Computed values

Within TASK, O-deficient site (V_O) with added Cl close to the a-ZrO₂/a-Al₂O₃ interface (0.1 Å into the a-Al₂O₃ from interface 1) (remark: one site in one model; shallow levels aren't counted) is found to have a q(EF = E_VBM), a-ZrO₂ of 1 e and a thermodynamically stable charge state for EF at the a-ZrO₂ CBM of 0.00 e.
Within PBEsol on HSE06 geometries, interstitial H (charge +1; 7.8 Å into the Si from the interface; nearest its centre are H at 0.0 Å, Si at 1.6 Å and Si at 1.6 Å) in a stack of Al₂O₃-on-silicon system with (001) substrate orientation (remark: atoms' shifts narrowly missed their lab check; one small model of the interface) is found to have an initial-state ΔBE(Si 2p) due to the defect (avg. of 2 atoms, 4.1 Å from defect center) of 0.32 eV.
An In atom (bonded to 5 O; 3.68 Å from the defect) at an O vacancy holding one H (charge +1; as H on metal; the missing O was bonded to 1 In and 3 Zn; nearest metals Zn at 1.7 Å, Zn at 2.2 Å, In at 2.2 Å, Zn at 2.5 Å and Zn at 3.2 Å) in amorphous In-Zn oxide (In:Zn = 1:3) was studied in LAK on r2SCAN geometries (remark: such values missed their lab check, which had only other elements; a learned potential made the glass), where its ¹¹⁵In NMR quadrupolar coupling parameter C_Q equals 270 MHz.
Within B2GP-PLYP-D3(BJ)//ωB97X-D3(BJ), the gas-phase dissociative electron attachment e⁻ + HfCl4(NCMe) → HfCl3(NCMe)⁻ + Cl (NCMe: acetonitrile) (remark: not checked against measurements) is found to have a 0 K thermochemical limit for the reaction of 2.00 eV.
An O atom (in H5O3Si2; bonded to 2 O) of the adsorbed product of the step O-SiH2(SiH3)* + O3 → O-SiH(SiH3)(OOOH)* (earlier: Si3H8 binds at O-H and loses SiH3 as SiH4) on α-cristobalite SiO₂(101) surface with 4.9 single silanol groups per nm² (adsorbate coverage of 0.61 per nm²) was studied in r2SCAN ΔSCF on r2SCAN+rVV10 geometries (remark: its lab check passed, but had no case like this; the product may have lower forms; less sure, as electrons probably drifted into a level that the hole pulls down), where its O 1s core-level binding energy (CLBE, from the surface's pre-adsorption vacuum level, aligned to one measured peak) equals 540.44 eV, its O 1s BE shift from the substrate signal equals 2.47 eV and its ΔBE_final(O 1s) vs. substrate peak equals -0.63 eV.
the gas-phase dissociation BMe3(NHMe2) → BMe2(NHMe2) + CH3 was studied in ωB97M-V//ωB97X-D3(BJ) (remark: not checked against measurements), where its BDE at 0 K equals 4.18 eV.
An O atom (bonded to 3 Ga at 1.84 to 1.90 Å) in amorphous In-Ga oxide (In:Ga = 1:1) (defect-free, quenched sample 5) was studied in LAK on r2SCAN geometries (remark: such values missed their lab check; a learned potential made the glass), where its NQCC C_Q for ¹⁷O equals 5.26 MHz.
Within HSE06 on r2SCAN geometries, an interstitial Sn atom in hydrogenated amorphous carbon (a-C:H) containing 36 at.% H (mean of per-cell minimum-energy sites) (remark: not checked against measurements; the glass is a bond-switching model; charge or spin leaves the guest in some cells; inside a band) is found to have a trap level Et − Ev (1+/2+) of -0.86 eV.
the decomposition of surface-bound HCOOH to surface-bound COOH and H on Ru(0001) with 2.0 coadsorbed CH₂CHCHCH₂ per nm² (1.02 nm² surface supercell) was studied in r2SCAN+rVV10//rev-vdW-DF2 (remark: not checked against measurements), where its ΔE of reaction with adsorbates at infinite separation equals -0.98 eV.
Within PBEsol ΔSCF on r2SCAN+rVV10 geometries, a Cl atom (bonded to Al, and to Cu of the surface; Cl-Al 2.17 Å, Cl-surface Cu 2.56 Å; one of 2 alike) of intact adsorbed Al2Cl6 on bare Cu(111) (coverage 1.14 per nm²) (remark: its lab check passed, but had no case like this; partly dissociated, with a bond stretched by over 18%; at best metastable, as a reacted form is lower) is found to have a Cl 2p3/2 BE (vs. EF, one-point calibration to experiment) of 199.17 eV.
Ga dopant at an Zr lattice site, cation-plane coherent TB on (111), in ZrN in Fm-3m was studied in DFT (r2SCAN), where its Bader charge of Ga at the site nearest the fault plane equals 0.57 e, its dNN(Ga), site closest to fault plane equals 2.457 Å, its QTAIM charge of Ga at a site remote from the fault equals 1.58 e, its shortest bond length of Ga in the bulk-like region away from the fault equals 2.201 Å and its relaxation volume at a bulk-like site far from the fault plane equals -3.2 Å³.
Within PBEsol (partly with r2SCAN force constants) + T-matrix and Boltzmann transport, W on Al's site in AlSb in F-43m (charge +1, 2 unpaired electrons, no free-carrier scattering) (remark: the same calculation in r2SCAN missed its lab check on dopants that give free carriers; the defect's scattering is probably a little low; leaves out scattering by the defect's spin or reorientation) is found to have a number density of defects degrading the 300 K lattice thermal conductivity by 10% of 3.8e+18 cm^-3 and a number density of defects degrading the 300 K lattice thermal conductivity by 50% of 6.4e+19 cm^-3.
The model's only W atom bonded to ten W, one Al and one O in the electrode in a stack of W(110)/a-Al₂O₃/W(110) was studied in PBEsol on r2SCAN geometries (remark: atoms' shifts narrowly missed their lab check; one small model of the interface; the stack has a lower, rebuilt form), where its W 4f binding-energy shift in the initial-state approximation with respect to the mean peak position in the electrode interior equals 0.20 eV.
Within ωB97M-V//r2SCAN+rVV10, the reaction GeH4(g) → GeH3* + H* (dissociative adsorption; GeH3 goes to the In atom and H to the P atom) at two bonded surface atoms (bare In and bare P) on InP(110) surface without adsorbates (surface cell area 1.47 nm²) (remark: r2SCAN+rVV10 missed its lab check on barriers) is found to have an Ea (relative to the adsorbed state) of 1.61 eV, a saddle-point energy relative to the separated reactants of 1.22 eV, a reverse activation energy of 1.68 eV and an overall reaction barrier, maximum energy rise from any state to a subsequent state of 1.61 eV.
An O atom (bonded to 3 In and 1 Zn; 2.43 Å from the defect) at interstitial H (charge -1; as a hydroxyl; nearest metals In at 2.3 Å, Zn at 2.4 Å, In at 2.5 Å, In at 2.7 Å and In at 2.9 Å) in amorphous multicomponent oxide with In, Ga and Zn cations in a mole ratio of 10:1:1 was studied in LAK on r2SCAN geometries (remark: such values missed their lab check; a learned potential made the glass; it may ionize in a larger cell; metals trap two of the electrons, and in HSE06 such forms are almost never as stable as charge +1; includes a lasting rearrangement of the glass), where its NQCC C_Q for ¹⁷O equals 2.71 MHz.
Within HSE06-D3(BJ) on r2SCAN+rVV10 geometries, one selenium atom on free-standing monolayer hexagonal BN with a 21.8° tilt boundary made of pentagons and heptagons, with N–N bonds (two-sided asymmetry of the relaxed defect, with one side defined as upper) (remark: r2SCAN+rVV10 missed the one such barrier measured; bonds of the sheet break open; partly strain, at r2SCAN+rVV10's lattice constant) is found to have a relative energy ΔE at the permeation TS (vs. free atom) of 3.02 eV and an energy at the highest point of the path through the sheet, relative to an adatom on the pristine sheet of 3.50 eV.
Within DFT (r2SCAN), an O atom (bonded to 1 In, 1 Ga and 1 Zn; 3.87 Å from the defect) at an O vacancy with one H 2.4 Å away (charge -1; as H on metal; the missing O was bonded to 3 Ga; the metals nearest to the vacant site are Ga at 1.4 Å, Zn at 2.0 Å, Ga at 2.3 Å, Zn at 3.0 Å and Ga at 3.2 Å) in amorphous multicomponent oxide with In, Ga and Zn cations in a mole ratio of 1:2:1 (remark: not checked against measurements; a learned potential made the glass; metals trap two of the electrons, and in HSE06 such forms are almost never as stable as charge +1; without the cell's charged background, about 0.2 eV higher per unit of positive charge; with the core hole its sign may differ) is found to have an initial-state O 1s core-level binding energy shift relative to the O average in the defect-free film of -0.71 eV and an initial-state O 1s core-level shift (CLS) from the same atom's binding energy in the pristine structure of -0.01 eV.
Within r2SCAN on r2SCAN+rVV10 geometries, reacted acetylacetone (enol) (split into C5H7O2 (on In) and H (on O)) on fluorinated bixbyite In₂O₃(111) slab with 3.4 bridge-site F atoms per nm² of surface (adsorbate coverage of 0.56 per nm²) (remark: other products may be lower) is found to have a change in the vacuum energy level from the adsorbate-free to the adsorbate-covered surface of -0.59 eV.
the loss of one H atom from adsorbed CHOH to the Rh(100) surface, leaving HCO* and H* was studied in RPBE//rev-vdW-DF2 (remark: further bonds break past the saddle), where its reaction barrier measured from the adsorbed reactant equals 0.61 eV.
Within PBEsol on HSE06 geometries, an indium–sulfur defect pair (In_Ge–S_Ge) in diamond-cubic Ge (at the measured lattice, charge 0, spin 1/2, about C3v symmetry, nucleus: Ge with 3 Ge at 2.45 Å and 1 S at 2.47 Å, with the most spin, mean of 3 alike) (remark: the cell is far too small for this state; sensitive to the k-mesh) is found to have an integrated spin magnetization in the atom's Voronoi volume of 0.081 electrons.
Within G0W0@ωB97X-D3(BJ)//ωB97X-D3(BJ), gaseous FeBr2(CO)2 (name: dibromodicarbonyliron) (remark: not checked against measurements) is found to have a binding energy of occupied level 7, counted from the highest, with levels of like energy grouped of 10.4 eV, a binding energy of occupied level 8, counted from the highest, with levels of like energy grouped of 11.1 eV, a binding energy of occupied level 9, counted from the highest, with levels of like energy grouped of 11.1 eV, a binding energy of occupied level 10, counted from the highest, with levels of like energy grouped of 11.9 eV, a binding energy of occupied level 11, counted from the highest, with levels of like energy grouped of 12.1 eV and a binding energy of occupied level 12, counted from the highest, with levels of like energy grouped of 12.3 eV.
Within RPBE, diffusion of Ru along the Rh(111)–α-quartz SiO₂(0001) coincidence boundary, SiO₂ being O-terminated (surface cell ratio 13:4, misorientation 13.9°, ε1 = -1.5% and ε2 = -1.5% in SiO₂) (remark: the same calculation in r2SCAN missed its lab check; an idealized interface) is found to have a substitutional Ru energy relative to the most stable Ru site there of 0.38 eV, an energy of the Ru_Rh–v_Rh pair above the most favourable Ru configuration there of 0.00 eV and a ΔE of the Ru interstitial or interstitialcy vs. the most stable Ru configuration there of 1.64 eV.
an extra Sn atom in porous organosilicate glass (SiCOH) with two methyl groups to three Si (charge 0, mean over cells) was studied in DFT (r2SCAN) (remark: the glass is a bond-switching model), where its q_Bader(Sn) at the migration saddle equals 0.38 e, its total magnetic moment at the transition state of migration equals 0.0 μ_B, its distance between Sn and the closest neighboring atom in the activated state of migration equals 1.84 Å and its transition-state strain energy of the glass matrix for migration equals 1.78 eV.
A germanium–vacancy defect pair (Ge_Y–V_O) in bixbyite Y₂O₃ (most stable configuration of each charge state) was studied in hybrid DFT (HSE06) (remark: not checked against measurements), where its defect relaxation volume in charge state +1 at EF = E_VBM equals -6.1 Å³, its V_rel (q = +1, EF = CBM) equals -1.5 Å³, its minimum dE_f/dε over defect orientations for biaxial tensile strain in the (001) plane, q = +1, EF at the VBM equals 13 meV/%, its (dE_f/dε_∥)_max over orientations, (001) biaxial strain, tension positive, q = +1, EF = E_VBM equals 82 meV/%, its minimum ∂E_form/∂ε over orientations, uniaxial tension along [110] with lateral relaxation, charge state +1, Fermi level at Ev equals -16 meV/% and its upper limit over orientations of the formation energy vs. tensile strain slope, uniaxial stress along [110], charge +1, Fermi energy at the valence band edge equals 56 meV/%.